Task: estimate the DFT-r2SCAN result for InSr3P3 (Pnma).
Answer: calculated Eg^dir 1.13 eV

Q: What does DFT-r2SCAN give for Al3PtNb2 (P63/mmc)?
A: The cell volume per atom is 15.6 Å^3/atom.

Task: estimate the DFT-r2SCAN result for Zr3N (P6322).
Answer: magnetic moment per atom 0.00 μ_B/atom

Task: estimate the DFT-r2SCAN result for a neutral vacancy on the O sublattice (V_O) in InCu2O4 (I41/a).
Answer: M_tot(with vacancy) − M_tot(pristine) 0.00 μB

Task: estimate the DFT-r2SCAN result for Nb4GaB (Cmcm).
Answer: theoretical density 8.21 g/cc, signed distance to the hull of all other phases (positive above) 113 meV per atom, cohesive energy of the solid 6.16 eV per atom and total DOS at the Fermi energy 0.51 per eV per atom

Task: estimate the HSE06+D3 result for Cd4Te3S (Pmm2).
Answer: magnetic moment per atom 0.00 μ_B/atom

Q: What does DFT-r2SCAN give for AlOs2Ho2 (Immm) (remark: 4f moments left out)?
A: The magnetic moment per atom is 0.00 μ_B/atom.

Task: estimate the G0W0 with the Wannier-Mott model (from r2SCAN) result for Hf2N2S (P-3m1) (remark: estimated for the indirect exciton, with the direct one at 2.97 eV, and with the binding by the Wannier-Mott model).
Answer: calculated optical energy gap from BSE on top of G0W0 1.83 eV

Q: What does DFT-r2SCAN give for ordered Mg0.8Zn0.2Se (R3m)?
A: The theoretical density is 3.62 g/cc, the signed distance to the hull of all other phases (positive above) is 14 meV per atom and the cohesive energy of the solid is 3.43 eV per atom.

Task: estimate the DFT-r2SCAN result for the (111) surface of ScTl3 (Pm-3m) (remark: on (111), next to Sc).
Answer: DFT-r2SCAN energy of side-by-side H2O dissociation products -0.89 eV

Task: estimate the DFT-r2SCAN result for CoFe4Ge2 (R-3m).
Answer: formation energy -0.01 eV per atom

Q: What does DFT-r2SCAN give for MnNa2As2 (Ibam)?
A: The shear elastic modulus is 10 GPa and the Young's modulus E is 28 GPa.

Task: estimate the DFT-r2SCAN result for Al27Ni18Er9N (P-6m2) (no spin).
Answer: cell volume per atom 15.2 Å^3/atom

Task: estimate the DFT-r2SCAN result for a (101)-oriented Co4TiGe3 surface (P4/mmm).
Answer: surface energy 1.74 J/m2

Task: estimate the DFT-r2SCAN result for a neutral O vacancy in Sr6HoSc(BO3)6 (R-3) (O-rich).
Answer: formation energy E_f 6.64 eV

Q: What does DFT-r2SCAN give for Na2VO3 (C2/m)?
A: The calculated bandgap is 0.93 eV.